DFT results

PuOF₂ (No. 15)
functional: DFT (r2SCAN)
calculated energy band gap: 0.99 eV

LiVMoO₄Cl (No. 11)
functional: hybrid DFT (HSE06)
calculated energy band gap: 1.98 eV

SrRhPt (Imma)
functional: DFT (r2SCAN)
calculated energy band gap: 0.00 eV

Zn₁₄GaAl (No. 123)
functional: DFT (r2SCAN)
calculated energy band gap: 0.00 eV

Sc₄TiN₄ (No. 87)
functional: hybrid DFT (HSE06)
calculated energy band gap: 0.00 eV

Rb3Cu5O4 (P21/c)
functional: hybrid DFT (HSE06)
calculated energy band gap: 3.00 eV

La₅Sn₃O (No. 140)
functional: DFT (r2SCAN)
calculated energy band gap: 0.00 eV

Cs₅PuO₆ (No. 12)
functional: r2SCAN+U
calculated energy band gap: 2.39 eV